| formula | symmetry | method | result | experiment |
|---|---|---|---|---|
| rock salt quicklime | - | r2SCAN+U+rVV10 | density ρ 3.41 g/cm³; energy relative to competing phases -976 meV/atom | density = 3.34 g/cm³ (cubic, 298 K) |
| Ba1 La3 Se4 | R-3m | r2SCAN+rVV10 | density ρ 6.07 g/cm³; energy relative to competing phases 16 meV/atom; E_coh per atom 5.49 eV/atom; total DOS at the Fermi energy 0.51 per eV per atom | - |